## ThCoBN (P4/nmm, tetragonal), nonmagnetic calculation
r²SCAN results
volume: 12.4 Å³/atom

## Ba3SiO (Pnma), Ag on Ba's site
the study of a defect (r2SCAN+rVV10, against HSE06's band edges) results
defect's formation energy in mid-gap, under the growth that favours it: 1.37 eV
defect's formation energy in mid-gap on its cheapest site, under the growth that favours it: 1.37 eV

## BaGdO3 (R-3c, rhombohedral)
r2SCAN+rVV10 results
density: 6.89 g/cm³
energy above competing phases: 126 meV/atom
cohesive energy: 6.02 eV/atom
states at Fermi level: 0.26 per eV per atom

## Mo2Si (I4/mcm, tetragonal), nitrogen interstitial
r²SCAN results
binding energy of one added N atom: -0.63 eV
volume that one added N atom takes up: 9.6 Å³
change of the cell's net moment with one N atom added: 0.00 μB

## La2RhAu (P21/m), (100) surface
r²SCAN results
surface energy: 0.75 J/m2

## Y6C2N (C2/m, monoclinic), face: (-1 1 2)
r²SCAN results
surface energy of the lowest termination of (−112): 0.98 J/m²
work function of the lowest termination of (−112): 2.70 eV

## MgCu2-type LaAl2, (311)-oriented surface
r²SCAN results
work function: 3.22 eV

## Na4SeS (P4/mmm), (101) surface
r2SCAN+rVV10 results
semilocal electron affinity: 1.17 eV
semilocal ionisation energy: 4.14 eV

## BaPb2H2(CO3)2 (R-3m, rhombohedral)
r2SCAN+rVV10 results
volume: 13.9 Å³/atom

## Ca4Ag3Zn (Pmm2, orthorhombic), compare: elements
RPBE results
volume in RPBE: 28.59 Å³ per atom
formation energy in RPBE: -0.314 eV per atom

## Ca2MgSb2 (Pnma)
r2SCAN+rVV10 results
density: 3.93 g/cm³
energy above competing phases: -13 meV/atom
cohesive energy: 3.43 eV/atom

## ScPtGe (Pnma), (101) surface
BEEF-vdW, on RPBE's structures results
adsorption energy of H by BEEF-vdW: -0.17 eV
adsorption energy of S by BEEF-vdW: -1.92 eV
adsorption energy of H less that of S by BEEF-vdW: 1.75 eV